Q: What does DFT (r2SCAN) give for S-for-anion substituted P42/nmc HfO2, 6.25% of the anion sites (no external stress, supercell composition Hf32O60S4) (remark: not checked against measurements; the tetragonal cell is distorted, and is tetragonal only on average)?
A: The mean optical permittivity is 4.97.

Task: estimate the DFT-LDA result for vacancy-compensated Tb-doped ZrO2 (monoclinic, P21/c) with 12.5% Tb on cation sites and 3.12% vacancies on O sites (stress-free, Zr28Tb4O62 SQS supercell, one configuration) (remark: not checked against measurements).
Answer: mean optical permittivity 5.13

Q: What does r²SCAN+rVV10 give for vacancy-compensated Mg-doped Hf0.25Zr0.75O2 (monoclinic, P21/c) with 6.25% Mg on cation sites and 3.12% vacancies on O sites (stress-free, Zr23Hf7Mg2O62 SQS supercell, one configuration) (remark: not checked against measurements)?
A: The mean optical permittivity is 4.66.

Task: estimate the DFT (PBEsol) result for Ba-doped tetragonal (P42/nmc) HfO2 with Ba on 6.25% of cation sites and compensating vacancies on 3.12% of O sites (epitaxially strained to the (111) plane of the polar phase at +2% biaxial strain, in its own lowest-energy orientation, single Hf30Ba2O62 SQS) (remark: not checked against measurements; the tetragonal cell is distorted, and is tetragonal only on average).
Answer: mean optical permittivity 5.02